{"formula": "clean ruthenium (0001) surface", "case": "reaction [C4H8S]H* + RuO4 → [C4H8S]ORuO2(OH)* at a full inhibitor layer of butanethiol (bound by BuSH → C4H9S* + ½ H2; 5.7 per nm²), supercell area 1.57 nm², p_gas = 10 Pa", "xc": "transition-state theory on r2SCAN+rVV10", "remark": "not checked against measurements; each molecule is taken to wait as the bound ion; the adsorbed precursor is ionized, so this holds only at about one per cell; with estimated vibrations", "lg(A/s⁻¹) for the forward reaction of the adsorbed reactant, T = 250 °C": 10.9, "log10 k_fwd (k_fwd in s⁻¹, adsorbed reactant) at 250 °C": -1.7}
{"formula": "bare TiN(100)", "case": "reaction C4H7O2* → C3H7* + CO2 at a full inhibitor layer of butanoic acid (bound by nPrCOOH → C4H7O2* + ½ H2; 5.6 per nm²), 1.78 nm² cell", "xc": "r2SCAN+rVV10", "C-C separation in the transition state, bond broken in the reaction [Å]": 2.34, "O-Ti interatomic distance at the TS geometry (shorter of two bonds broken in the reaction) [Å]": 2.10, "oxygen–titanium distance in the transition state for the longer of the two such bonds broken in the reaction [Å]": 4.50, "lower bound on the imaginary frequency of the transition state [1/cm]": 427}
{"formula": "amorphous HfO₂ with 6.7 OH per 100 Å² of surface", "case": "inhibitor layer of (dimethylamino)dimethyl(3,3,3-trifluoropropyl)silane (bound by SiMe2(C2H4CF3)(NMe2) + H* → SiC5H10F3* + C2H7N), in-plane cell area 1.19 nm², areal density of 0.8 molecules/nm²", "xc": "r2SCAN+rVV10", "remark": "one patch of a glass that a learned potential made", "slab highest occupied molecular orbital (HOMO) energy, E − E_vac [eV]": -5.60, "conduction-band edge of the slab with respect to the vacuum level [eV]": -1.31}
{"formula": "clean tungsten (110) surface", "case": "reaction C5H7N2* + H2 → IMe + H* at a full inhibitor layer of 1,3-dimethylimidazol-2-ylidene (bound by IMe → C5H7N2* + ½ H2; 3.4 per nm²), 1.48 nm² of surface per supercell", "xc": "rev-vdW-DF2//r2SCAN+rVV10", "remark": "r2SCAN+rVV10 missed its lab check on layers' densities and losses", "energy of the adsorbed products relative to the separated reactants [eV]": -0.27, "overall reaction energy, separated reactants to separated products [eV]": 1.46, "energy cost of desorbing the volatile by-product [eV]": 1.73}
{"formula": "amorphous SiO₂ with 4.1 OH per 100 Å² of surface", "case": "reaction RuCpEt(CO)2 → Ru(C5H5)Et(CO)* + CO (RuCpEt(CO)2 = dicarbonyl(cyclopentadienyl)(ethyl)ruthenium) at a full inhibitor layer of acetic acid (bound by AcOH + OH* → C2H3O2* + H2O; 3.4 per nm²), supercell area 1.45 nm², p_gas = 10 Pa", "xc": "transition-state theory on ωB97M-V//r2SCAN+rVV10", "remark": "not checked against measurements; an unconfirmed saddle; one patch of a glass that a learned potential made; the slab has a lower form; with estimated vibrations", "k_B T² d ln k/dT for the reaction from the adsorbed state at 250 °C [eV]": 1.98, "log10 k_fwd (k_fwd in s⁻¹, adsorbed reactant) at 250 °C": -6.0, "log10 of the back-reaction rate constant in s⁻¹ at 250 °C": 9.6, "log10 of the probability of reaction per gas-surface collision at 250 °C": -17.5}
{"formula": "clean copper (110) surface", "case": "reaction Ru(tmm)(CO)3 → Ru(CO)3* + tmm* (Ru(tmm)(CO)3 = tricarbonyl(trimethylenemethane)ruthenium) at a full inhibitor layer of (dimethylamino)trimethylsilane (bound by SiMe3(NMe2) → SiC5H14N* + ½ H2; 1.9 per nm²), 1.08 nm² of surface per supercell", "xc": "r2SCAN+rVV10", "remark": "a surface atom is drawn up, over an unknown barrier; the inhibitors move aside, over an unknown barrier", "transition-state Ru···C separation, minimum of 4 reacting pairs [Å]": 2.59, "d(Ru–C)_TS, longest of 4 reacting pairs [Å]": 4.48, "r‡(Ru–Cu) for the reacting atoms [Å]": 3.11, "r‡(C–Cu) for the reacting atoms [Å]": 3.90}